Task: estimate the RPBE at r2SCAN's lattice result for a pair made of silicon-site zirconium and oxygen-site fluorine in α-quartz SiO2 (P3_221, no. 154) (charge +1, C1 symmetry, local vibrational mode: the only one, mainly a stretch of Si-F, in a phonon gap) (remark: its lab check passed, but had no case like this).
Answer: harmonic vibrational frequency 902 cm^-1

Q: What does PBEsol at r2SCAN's lattice give for a pair made of a nitrogen interstitial and gallium-site aluminum in GaN (charge -1, C1 symmetry, local vibrational mode: the highest of 8)?
A: The harmonic vibrational frequency is 1064 cm^-1.

Task: estimate the rev-vdW-DF2 result for the band of the O-H stretch of OH bonded to Ge (4 modes per cell) at the reacting site before the step O-H* + HfCl4 → O-HfCl3* + HCl on (2×1)-reconstructed Ge(100) surface with each dimer capped by one OH and one H and all OH on the same side of the row (1.3 nm² cell).
Answer: harmonic freq. (intensity-weighted avg.) 3621 cm^-1

Task: estimate the ωB97X-D3(BJ) result for gaseous Nb(OH)⁻ (quartet, anion of: hydroxoniobium).
Answer: ω_1 (harmonic, 3 modes in ascending order) 567 cm^-1, ω_2 (harmonic, 3 modes in ascending order) 599 cm^-1 and ω_3 (harmonic, 3 modes in ascending order) 3796 cm^-1

Q: What does GGA-PBEsol give for the band of the rock of CH3 bonded to Si (mixed with the antisymmetric Si-C stretch of CH3 bonded to Si; the 3rd highest in wavenumber of 3 such; 2 modes per cell) at the reacting site after the step O-H* + SiMe3(NMe2) → O-SiMe3* + HNMe2 on ZnO(0001) (wurtzite, hydroxylated, bridging OH 5.6/nm²) (1.1 nm² cell) (remark: such values missed their lab check in r2SCAN+rVV10; the slab has an unscreened polarization field; the product may have lower forms)?
A: The harmonic freq. (intensity-weighted avg.) is 634 cm^-1.

Task: estimate the HSE06 at r2SCAN's lattice result for C on O's site next to S on O's site in monoclinic HfO2 (P21/c) (charge +4, at a 3-fold site of O, C1 symmetry, local vibrational mode: the 3rd highest of 3) (remark: its lab check passed, but had no case like this; may lie within the host's longitudinal optical band).
Answer: harmonic vibrational frequency 866 cm^-1

Task: estimate the rev-vdW-DF2 result for the band of the antisymmetric N-H stretch of hydrogen-bonded NH2 bonded to Hf and Si (one mode per cell) at the reacting site after the step N-H* + Hf(OMe)4 → N-Hf(OMe)3* + MeOH on β-Si3N4(0001) surface terminated with 6.0 NH2 and 6.0 NH per nm² (1.5 nm² cell) (remark: such values missed their lab check in r2SCAN+rVV10; the product may have lower forms).
Answer: harmonic frequency 3390 cm^-1

Q: What does r2SCAN+rVV10 give for the band of the symmetric Si-C stretch of CH3 bonded to Si (mixed with the skeletal bend at Si bonded to two C, N and O; one mode per cell) at the reacting site after the step O-H* + SiMe2(NMe2)2 → O-SiMe2(NMe2)* + HNMe2 on hydroxylated α-Al2O3(0001) surface with 15.3 bridging OH groups per nm² (1.4 nm² cell) (remark: such values missed their lab check in r2SCAN+rVV10; the product may have lower forms)?
A: The harmonic frequency is 682 cm^-1 and the ν̃_harm with H replaced by ²H is 603 cm^-1.

Q: What does r²SCAN give for a pair made of an interstitial hydrogen atom and a silicon-on-hafnium antisite in hafnon (HfSiO4) (charge +1, C1 symmetry, local vibrational mode: the highest of 3, mainly a stretch of O-H) (remark: rough, as the stretch pulls hard on its neighbours)?
A: The harmonic vibrational frequency is 3131 cm^-1, the harmonic frequency with the defect's H replaced by D is 2285 cm^-1 and the harmonic vibrational frequency with ¹⁸O substituted for ¹⁶O at an O site 1.00 Å from the defect H atom is 3120 cm^-1.

Q: What does r2SCAN+rVV10 give for the band of the twist of SiH2 bonded to two Ge (one mode per cell) at the reacting site after the step SiH2(g) → SiH2* (at neighbouring atoms of two dimers in one row (bare Ge and bare Ge)) on clean Si(001)-2×1 (2.4 nm² cell) (remark: the product may have lower forms)?
A: The harmonic frequency is 571 cm^-1 and the ν̃_harm with H replaced by ²H is 406 cm^-1.

Q: What does r2SCAN+rVV10 give for the band of the O-H stretch of hydrogen-bonded OH bonded to Si (the higher in wavenumber of 2 such; one mode per cell) on a-Si2N2O with NH2, OH and NH surface densities of 1.7, 3.4 and 3.4 nm⁻² (1.2 nm² cell) (remark: such values missed their lab check in r2SCAN+rVV10; one small patch, and a learned potential made the glass)?
A: The harmonic frequency is 3657 cm^-1 and the ν̃_harm with H replaced by ²H is 2661 cm^-1.

Task: estimate the ωB97X-D3(BJ) result for gaseous MoOCl2 (name: dichlorooxomolybdenum).
Answer: ω_1 (harmonic, 6 modes in ascending order) 104 cm^-1, ω_2 (harmonic, 6 modes in ascending order) 115 cm^-1, ω_3 (harmonic, 6 modes in ascending order) 197 cm^-1, ω_4 (harmonic, 6 modes in ascending order) 398 cm^-1, ω_5 (harmonic, 6 modes in ascending order) 449 cm^-1 and ω_6 (harmonic, 6 modes in ascending order) 1112 cm^-1

Task: estimate the HSE06 at r2SCAN's lattice result for a pair made of an interstitial oxygen atom and silicon-site gallium in 4H-SiC (4H polytype, charge +1, Cs symmetry, local vibrational mode: the 2nd highest of 3, mostly of atoms other than the defect's O) (remark: may lie within the host's longitudinal optical band).
Answer: harmonic vibrational frequency 984 cm^-1

Q: What does PBEsol at r2SCAN's lattice give for a pair made of an interstitial hydrogen atom and an interstitial hydrogen atom in β-Ga2O3 (C2/m, no. 12) (charge 0, Cs symmetry, local vibrational mode: the 2nd highest of 4, mainly a rattling of the whole H2 molecule) (remark: the structure may be metastable in r2SCAN)?
A: The harmonic vibrational frequency is 1103 cm^-1.

Task: estimate the HSE06-D3(BJ) result for the band of the twist of NH2 bonded to Al and Hf (mixed with the bend of NH bonded to three Al; wag of NH2 bonded to Al and Hf; one mode per cell) at the reacting site after the step N-H* + HfCl4 → N-HfCl3* + HCl on AlN(10-10) with NH2 and H coadsorbed one per site on all first-layer Al and N atoms respectively (0.9 nm² cell) (remark: the product may have lower forms).
Answer: harmonic frequency 872 cm^-1

Task: estimate the RPBE at r2SCAN's lattice result for an interstitial hydrogen atom in bixbyite Y2O3 (charge -1, C3 symmetry, local vibrational mode: the highest of 2, 2-fold degenerate).
Answer: harmonic vibrational frequency 1111 cm^-1

Q: What does r²SCAN give for a pair made of oxygen-site carbon and zirconium-site aluminum in monoclinic ZrO2 (charge +3, at a 3-fold site of O, C1 symmetry, local vibrational mode: the 2nd highest of 3, mainly a stretch of O-C) (remark: its lab check passed, but had no case like this)?
A: The harmonic vibrational frequency is 1286 cm^-1, the ω_harm (¹²C → ¹³C at the defect's C) is 1253 cm^-1 and the harmonic vibrational frequency with ¹⁸O substituted for ¹⁶O at an O site 1.31 Å from the defect C atom is 1265 cm^-1.

Task: estimate the r2SCAN+rVV10 result for the band of the bend of AsH bonded to three Al (the higher in wavenumber of 2 such; one mode per cell) at the reacting site after the step AsH2C(CH3)3(g) → AsHC(CH3)3* + H* (at two bonded surface atoms (bare Al and bare As)) on clean AlAs(110) (1.4 nm² cell) (remark: the product may have lower forms).
Answer: harmonic frequency 578 cm^-1 and ν̃_harm with H replaced by ²H 420 cm^-1

Task: estimate the r²SCAN result for a pair made of an interstitial hydrogen atom and indium-site silicon in bixbyite In2O3 (Ia-3, no. 206) (charge +2, C1 symmetry, local vibrational mode: the 5th highest of 7) (remark: its lab check passed, but had no case like this).
Answer: harmonic vibrational frequency 763 cm^-1, harmonic vibrational frequency with silicon-30 substituted for the defect's silicon-28 atom 755 cm^-1 and harmonic vibrational frequency with ¹⁸O substituted for ¹⁶O at an O site 1.70 Å from the defect Si atom 757 cm^-1

Task: estimate the ωB97X-D3(BJ) result for gaseous AsOBr2 (name: dibromooxoarsenic).
Answer: ω_1 (harmonic, 6 modes in ascending order) 98 cm^-1, ω_2 (harmonic, 6 modes in ascending order) 180 cm^-1, ω_3 (harmonic, 6 modes in ascending order) 192 cm^-1, ω_4 (harmonic, 6 modes in ascending order) 291 cm^-1, ω_5 (harmonic, 6 modes in ascending order) 323 cm^-1 and ω_6 (harmonic, 6 modes in ascending order) 922 cm^-1

Task: estimate the ωB97X-D3(BJ) result for gaseous ReBr2 (name: rhenium dibromide).
Answer: ω_1 (harmonic, 4 modes in ascending order) 40 cm^-1, ω_2 (harmonic, 4 modes in ascending order) 41 cm^-1, ω_3 (harmonic, 4 modes in ascending order) 237 cm^-1 and ω_4 (harmonic, 4 modes in ascending order) 292 cm^-1

Q: What does ωB97X-D3(BJ) give for gaseous ZrI3⁺ (singlet, cation of: zirconium triiodide)?
A: The ω_1 (harmonic, 6 modes in ascending order) is 54 cm^-1, the ω_2 (harmonic, 6 modes in ascending order) is 55 cm^-1, the ω_3 (harmonic, 6 modes in ascending order) is 56 cm^-1, the ω_4 (harmonic, 6 modes in ascending order) is 242 cm^-1, the ω_5 (harmonic, 6 modes in ascending order) is 317 cm^-1 and the ω_6 (harmonic, 6 modes in ascending order) is 318 cm^-1.

Task: estimate the RPBE at r2SCAN's lattice result for a pair made of gallium-site silicon and oxygen-site nitrogen in InGaZnO4 (P2/m, no. 10) (Ga and Zn ordered in rows, charge +2, C1 symmetry, local vibrational mode: the 2nd highest of 3) (remark: its lab check passed, but had no case like this).
Answer: harmonic vibrational frequency 888 cm^-1

Task: estimate the r²SCAN result for a pair made of an interstitial hydrogen atom and tellurium-site nitrogen in ZnTe (charge 0, C3v symmetry, local vibrational mode: the 2nd highest of 5, a bend or wag of H across its bond to N, 2-fold degenerate).
Answer: harmonic vibrational frequency 857 cm^-1, harmonic wavenumber for a supercell of 64 lattice sites with single-k-point sampling 866 cm^-1, harmonic frequency with the defect's H replaced by D 643 cm^-1 and ν̃_harm (¹⁴N → ¹⁵N at the defect's N) 855 cm^-1